formula; symmetry; case; method; remark; result
In-Ga-Zn oxide (amorphous, 2:2:1 metal atomic ratio); -; O atom (bonded to 2 In, 1 Ga and 1 Zn at 1.84 to 2.60 Å), defect-free, quenched sample 7; LAK on r2SCAN geometries; "such values missed their lab check; a learned potential made the glass; the sign means little, as η is near 1"; ¹⁷O NMR quadrupolar coupling parameter C_Q -4.10 MHz
LaRuSi; P4/nmm; r2SCAN structure; PBEsol + Boltzmann transport with a constant mean free path; not checked against measurements; "Δρ_⊥/ρ_0 (orbital, averaged over three axes, Bλ = 100 T·nm) 0.62 %; Δρ_⊥/ρ_0 (orbital, averaged over three axes, Bλ = 1000 T·nm) 25 %; longitudinal orbital MR (three-axis average, field × mean free path = 100 T nm) 0.40 %; longitudinal orbital MR (three-axis average, field × mean free path = 1000 T nm) 13 %"
c-BAs; -; Mg_i diffusion, path: the lowest for long-range travel, charge +2; DFT-PBEsol; not checked against measurements; "migration energy 2.02 eV; ΔV_m (> 0 if the migration barrier rises under compression) 3.8 Å3; rate of change of the diffusion barrier with equibiaxial tensile strain in the (001) plane -49 meV/%; minimum strain derivative of the migration barrier over orientations, uniaxial stress along [110] (tensile strain positive) -70 meV/%; maximum strain derivative of the migration barrier over orientations, uniaxial stress along [110] (tensile strain positive) 22 meV/%"
3R-MoS2; R3m; Co_Mo; DD-RSH-CAM; this method missed its lab check; "most positive stable charge state 0.00 e; minimum stable charge state -2 e"